Compound  Case  Theory  Remark  Initial mean ICOHP of intact O–Ga backbonds, surface O later bonded to 1 added H [eV]
reconstructed clean β-Ga2O3(010) surface after adsorption of 15.3 HCl molecules per nm²  surface unit cell of 1.37 nm²  r2SCAN+rVV10  a rebuilt layer, which a real surface needn't reach; from a provisional projection  -5.60